Task: estimate the ωB97X-D3(BJ) result for Ta(CH3O)5 + Si2H6 → TaH(CH3O)4 + CH3OSiH2SiH3 (gas-phase ligand exchange).
Answer: reacting Ta-O bond length in reactant 1 1.92 Å, Mayer bond order of the first reactant's reacting tantalum–oxygen bond 1.05, Hirshfeld partial charge on the Ta atom of the first reactant 0.87 e, reacting Si-H bond distance in reactant 2 1.49 Å, Mayer bond order of the reacting Si-H bond in the second reactant 0.95 and q_Hirshfeld(Si) at the reaction site in reactant 2 0.2 e

Task: estimate the ωB97X-D3(BJ) result for the gas-phase conversion of Ta(CH3)(OH)2Cl2 to Ta(OH)3Cl2 via protonolysis by H2O with release of CH4.
Answer: Ta–O internuclear separation for the new bond in the first-listed product 1.85 Å, Mayer bond order of the first product's new tantalum–oxygen bond 1.20, Hirshfeld stockholder charge on the first product's tantalum atom 0.80 e, interatomic distance R(H-C) of the newly created bond in the second product 1.10 Å and second-product Mayer bond order for the newly created H–C bond 1.00